DFT results

Task: estimate the r2SCAN result for Ru₈Si (space group C2/m, No. 12).
Answer: cell length a 8.872 angstrom, b-axis length 8.027 angstrom, c-axis length 3.780 angstrom, density 11.41 g/cm^3, mean nearest-neighbour distance 2.618 angstrom and average distance between Si and its 12 nearest neighbours 2.708 angstrom

Q: What does r2SCAN give for AlC₄RuTi₆ (space group P6̄m2, No. 187)?
A: The cell length a is 3.048 angstrom and the c-axis length is 18.23 angstrom.

Q: What does PBEsol give for Mn_Fe in FeZr₃ (space group P4/mmm, No. 123) (substitution level 1/8)?
A: The cell length a is 3.186 angstrom, the c-axis length is 7.345 angstrom, the mean dopant-site bond length (CN = 8) is 2.724 angstrom and the relative change in volume per atom is -0.095 %.

Task: estimate the PBEsol result for Fe_Ru (site 4 of 4) in CoRu₇ (space group P6̄m2, No. 187) (3.57% Fe substitution).
Answer: cell length a 2.672 angstrom, c-axis length 16.72 angstrom, mean dopant-site bond length (CN = 12) 2.603 angstrom and relative change in volume per atom -0.605 %